Calculated properties

Compound & Symmetry & Theory & Result & measured \\
\hline
MgAl$_{4}$SiP$_{6}$ & P2$_{1}$, #4 & Boltzmann equation in r2SCAN & share of the lattice thermal conductivity that is tunnelling between modes at 300 K by the Boltzmann equation in r2SCAN 0.80 %; ratio of the best direction's lattice thermal conductivity to the worst's at 300 K by the Boltzmann equation in r2SCAN 1.13; lattice thermal conductivity in its worst direction at 300 K by the Boltzmann equation in r2SCAN 37.48 W/(m K); mean width of the phonons, as a share of their frequency, at 300 K by the Boltzmann equation in r2SCAN 0.38 %; mean lattice thermal conductivity in r2SCAN at 300 K 39.9 W/(m K) & - \\
alpha-SnSe & Pnma & Boltzmann equation in r2SCAN+rVV10 & share of the lattice thermal conductivity that is tunnelling between modes at 300 K by the Boltzmann equation in r2SCAN 4.00 %; lattice thermal conductivity in its worst direction at 300 K by the Boltzmann equation in r2SCAN 0.94 W/(m K); mean width of the phonons, as a share of their frequency, at 300 K by the Boltzmann equation in r2SCAN 1.80 %; mean lattice thermal conductivity at 300 K by the Boltzmann equation in r2SCAN 1.75 W/(m K) & thermal conductivity 0.65 W/(m K) (polycrystal, 300 K, total) \\
AgCu$_{2}$Sc$_{3}$Se$_{6}$ & P2/m, #10 & Boltzmann equation in r2SCAN & share of the lattice thermal conductivity that is tunnelling between modes at 300 K by the Boltzmann equation in r2SCAN 36.00 %; ratio of the best direction's lattice thermal conductivity to the worst's at 300 K by the Boltzmann equation in r2SCAN 2.38; lattice thermal conductivity in its worst direction at 300 K by the Boltzmann equation in r2SCAN 0.47 W/(m K); mean width of the phonons, as a share of their frequency, at 300 K by the Boltzmann equation in r2SCAN 6.40 %; mean lattice thermal conductivity at 300 K by the Boltzmann equation in r2SCAN 0.83 W/(m K) & - \\
Sr$_{3}$ScRhO$_{6}$ & R$\bar{3}$c, #167 & Boltzmann equation in r2SCAN & share of the lattice thermal conductivity that is tunnelling between modes at 300 K by the Boltzmann equation in r2SCAN 7.33 %; ratio of the best direction's lattice thermal conductivity to the worst's at 300 K by the Boltzmann equation in r2SCAN 1.88; lattice thermal conductivity in its worst direction at 300 K by the Boltzmann equation in r2SCAN 5.32 W/(m K); mean width of the phonons, as a share of their frequency, at 300 K by the Boltzmann equation in r2SCAN 1.43 %; mean lattice thermal conductivity at 300 K by the Boltzmann equation in r2SCAN 6.88 W/(m K); mean lattice thermal conductivity in r2SCAN at 300 K in grains of 20 nm 3.5 W/(m K) & - \\
Sc$_{2}$WO$_{6}$ & P4$_{2}$/mnm, #136 & Boltzmann equation in r2SCAN & share of the lattice thermal conductivity that is tunnelling between modes at 300 K by the Boltzmann equation in r2SCAN 6.16 %; ratio of the best direction's lattice thermal conductivity to the worst's at 300 K by the Boltzmann equation in r2SCAN 1.09; lattice thermal conductivity in its worst direction at 300 K by the Boltzmann equation in r2SCAN 9.58 W/(m K); mean width of the phonons, as a share of their frequency, at 300 K by the Boltzmann equation in r2SCAN 2.29 %; mean lattice thermal conductivity in r2SCAN at 300 K 10.1 W/(m K) & - \\
InGa$_{2}$N$_{3}$ & Cc, #9 & Boltzmann equation in r2SCAN+rVV10 & share of the lattice thermal conductivity that is tunnelling between modes at 300 K by the Boltzmann equation in r2SCAN 0.15 %; ratio of the best direction's lattice thermal conductivity to the worst's at 300 K by the Boltzmann equation in r2SCAN 1.08; lattice thermal conductivity in its worst direction at 300 K by the Boltzmann equation in r2SCAN 62.37 W/(m K); mean width of the phonons, as a share of their frequency, at 300 K by the Boltzmann equation in r2SCAN 0.25 %; mean lattice thermal conductivity in r2SCAN with dispersion forces at 300 K 64.7 W/(m K) & - \\
CaMnGe & P4/nmm, #129 & Boltzmann equation in r2SCAN & share of the lattice thermal conductivity that is tunnelling between modes at 300 K by the Boltzmann equation in r2SCAN 1.43 %; mean width of the phonons, as a share of their frequency, at 300 K by the Boltzmann equation in r2SCAN 0.58 % & - \\
SnP$_{2}$S$_{6}$ & R3, #146 & Boltzmann equation in r2SCAN+rVV10 & share of the lattice thermal conductivity that is tunnelling between modes at 300 K by the Boltzmann equation in r2SCAN 1.18 %; ratio of the best direction's lattice thermal conductivity to the worst's at 300 K by the Boltzmann equation in r2SCAN 5.02; lattice thermal conductivity in its worst direction at 300 K by the Boltzmann equation in r2SCAN 1.51 W/(m K); mean width of the phonons, as a share of their frequency, at 300 K by the Boltzmann equation in r2SCAN 1.17 %; mean lattice thermal conductivity in r2SCAN with dispersion forces at 300 K 5.6 W/(m K) & - \\
Sc$_{2}$S$_{3}$ (scandium(III) sulfide) & Fddd, #70 & Boltzmann equation in r2SCAN & share of the lattice thermal conductivity that is tunnelling between modes at 300 K by the Boltzmann equation in r2SCAN 7.16 %; ratio of the best direction's lattice thermal conductivity to the worst's at 300 K by the Boltzmann equation in r2SCAN 1.07; lattice thermal conductivity in its worst direction at 300 K by the Boltzmann equation in r2SCAN 4.96 W/(m K); mean width of the phonons, as a share of their frequency, at 300 K by the Boltzmann equation in r2SCAN 1.23 %; mean lattice thermal conductivity at 300 K by the Boltzmann equation in r2SCAN 5.15 W/(m K) & - \\
zinc-blende InAs & F-43m & Boltzmann equation in r2SCAN+rVV10 & share of the lattice thermal conductivity that is tunnelling between modes at 300 K by the Boltzmann equation in r2SCAN 0.85 %; ratio of the best direction's lattice thermal conductivity to the worst's at 300 K by the Boltzmann equation in r2SCAN 1.00; lattice thermal conductivity in its worst direction at 300 K by the Boltzmann equation in r2SCAN 26.81 W/(m K); mean width of the phonons, as a share of their frequency, at 300 K by the Boltzmann equation in r2SCAN 0.96 %; mean lattice thermal conductivity in r2SCAN with dispersion forces at 300 K 26.8 W/(m K) & thermal conductivity 27.3 W/(m K) (cubic, 300 K) \\
GaAlTeO$_{6}$ & P$\bar{3}$1c, #163 & Boltzmann equation in r2SCAN & share of the lattice thermal conductivity that is tunnelling between modes at 300 K by the Boltzmann equation in r2SCAN 2.80 %; ratio of the best direction's lattice thermal conductivity to the worst's at 300 K by the Boltzmann equation in r2SCAN 1.07; lattice thermal conductivity in its worst direction at 300 K by the Boltzmann equation in r2SCAN 12.63 W/(m K); mean width of the phonons, as a share of their frequency, at 300 K by the Boltzmann equation in r2SCAN 1.04 %; mean lattice thermal conductivity in r2SCAN at 300 K 13.2 W/(m K) & - \\
2H-aluminum nitride & - & Boltzmann equation in r2SCAN & share of the lattice thermal conductivity that is tunnelling between modes at 300 K by the Boltzmann equation in r2SCAN 0.00 %; ratio of the best direction's lattice thermal conductivity to the worst's at 300 K by the Boltzmann equation in r2SCAN 1.11; lattice thermal conductivity in its worst direction at 300 K by the Boltzmann equation in r2SCAN 308.63 W/(m K); mean width of the phonons, as a share of their frequency, at 300 K by the Boltzmann equation in r2SCAN 0.20 %; mean lattice thermal conductivity at 300 K by the Boltzmann equation in r2SCAN 330.71 W/(m K); mean lattice thermal conductivity in r2SCAN at 300 K in grains of 20 nm 36.3 W/(m K) & thermal conductivity 170 W/(m K) (manufacturer's data) \\